Compound & Space group & Functional & Result \\
\hline
Ti$_2$FeIr$_2$PdTl$_2$ & P-4m2 & TM & E$_{form}$ -0.19 eV per atom \\
Sn$_5$CdSe$_6$ (tin cadmium selenide) & C2/m & MACE-MPA-0 (machine-learned potential) & atomic volume 27.0 Å³ per atom \\